Simulation summary

Bi2Ge3O9 (P6_3/m); PBEsol; theoretical widest gap in the density of states around EF 2.932 eV; theoretical highest occupied to lowest unoccupied eigenvalue gap 2.932 eV
Y2CN2O2 (P-3m1); r2SCAN; average volume per atom 13.9 Å³ per atom
MgGa (Cmcm), (010) surface plane, 9.8 Å film; r2SCAN; average nearest-neighbor distance ⟨dNN⟩ 2.713 angstrom; geometric slab thickness excluding atomic radii 7.332 angstrom; shortest interatomic distance 2.643 angstrom
Ti4SiN2 (Cmcm); vdW-DF3-opt1; mean density of states in a window of roughly ±0.4 eV centred on EF 0.521 states/eV per atom